Computed values

[HSE] an N vacancy near the interface of SiO2 on Si3N4, 3.6 Å into the amorphous Si3N4 from interface 2, at a site bonded to 3 Si (remark: one site in one model; this method missed its lab check): E(0/-1) − E_V, with E_V of amorphous Si₃N₄ = 2.92 eV, E_CBM(a-Si₃N₄) − ε(0/-1) = 1.53 eV, E(0/-1) − E_V, with E_V of amorphous SiO₂ = 5.25 eV, E_CBM(a-SiO₂) − ε(0/-1) = 2.22 eV